Calculated properties

| crystal | case | theory | remark | result |
|---|---|---|---|---|
| third intermediate in the aqueous cleavage of the Si-O bond of SiF3-OAl(OH)3⁻ (a cluster model of a silicate of Al) by F⁻ | 3 further explicit waters, etchant at 1 mol/L, associative path; at this point: adduct | ωB97M-V/SMD//B3LYP-D4 | continuum solvation is poor at so high a charge | Si-O Wiberg bond order (bond to the leaving group) 0.41; intrinsic atomic orbital charge on the central Si 1.97 e; intrinsic atomic orbital charge on the leaving O -0.86 e |
| manganese interstitial in methylated silica glass (SiCOH) with two methyls per three silicon atoms | total charge +1, sample mean over the set of cells | PBEsol on r2SCAN geometries | not checked against measurements; the glass is a bond-switching model | barrier to migrate 10 Å from its lowest site 0.73 eV |
| aqueous Si–N bond hydrolysis in the silicon nitride model cluster SiF3-N(SiH3)2 with assistance from H2PO4⁻ | 1 M etchant, 3 more waters treated explicitly, associative channel, distinct from the lowest-lying path found | ωB97M-V/C-PCM//B3LYP-D4 | this method missed its lab check; ωB97M-V's Si-N barriers are far below those from measured etch rates | Gibbs energy barrier at 25 °C (largest rise from the reactants or any minimum reached first) 60.7 kJ/mol |
| β-Si3N4(0001) with NH2 and NH coverages of 6.0 and 6.0 nm⁻² | band of the Si-N stretch of NH2 bonded to Si (one mode per cell) at the reacting site before the step N-MoCl4* + NH3 → N-MoCl3(NH2)* + HCl (earlier: MoCl5 binds at N-H and loses Cl as HCl; one surface proton had also moved), cell covering 1.5 square nanometres | rev-vdW-DF2 | - | mean length of the stretching bonds 1.709 Å |
| amorphous InGaZnO4 of low density (5.24 g/cm³) | O atom (bonded to 2 Ga and 1 Zn; 2.44 Å from the defect) at an O vacancy with one H 2.5 Å away (charge -1; as H on metal; the missing O was bonded to 2 In and 2 Zn; the metals nearest to the vacant site are In at 1.7 Å, Zn at 1.8 Å, In at 2.1 Å, Zn at 2.3 Å and Ga at 3.4 Å) | HSE06 on r2SCAN geometries | such values missed their lab check; a learned potential made the glass; it may ionize in a larger cell; metals trap two of the electrons, and in HSE06 such forms are almost never as stable as charge +1 | quadrupole coupling C_Q of ¹⁷O 6.19 MHz |
| third transition state in the aqueous cleavage of the Si-Si bond of SiF3-Si(SiH3)(GeH3)2 (a cluster model of SiGe) by HF2⁻ | 3 further explicit waters, etchant at 1 mol/L, associative path; at this point: Si-Si breaks | B3LYP-D4/C-PCM | the vibrations don't confirm a saddle | Si-Si distance (bond to the leaving group) 3.337 Å; magnitude of the imaginary frequency 21 cm-1 |
| non-crystalline GeS2 | one NH3 molecule, at one supercell's bottleneck, with a closest H–S contact of 2.60 Å and its centre 2.67 Å from the nearest atom of the empty host | r2SCAN on r2SCAN+rVV10 geometries | not checked against measurements; a learned potential made the glass; one of the path's saddles is unconfirmed, so the barrier may be too low; a lower path may be missing | barrier to permeation (highest point of the easiest path through the glass, relative to the free gas) 0.20 eV; barrier to diffusion (highest point of the easiest path through the glass, relative to the lowest site) 1.24 eV |
| rutile TiO2 codoped with 1 La_Ti and 1 Sb_Ti per 16 f.u. | minimum-energy configuration among those examined, no residual stress, sp. gr. P1, rutile parent-cell axes (a ≤ b) | PBEsol on r2SCAN+rVV10 geometries | not checked against measurements; the rutile cell is partly reconstructed; the rutile cell can't hold a distortion that may lower it | mean Born effective charge of Ti along a 5.85 e; mean Born effective charge of Ti along b 5.91 e; mean Born effective charge of Ti along c 6.97 e; mean Born effective charge of Sb along a 5.53 e; mean Born effective charge of Sb along b 5.56 e; mean Born effective charge of Sb along c 5.84 e |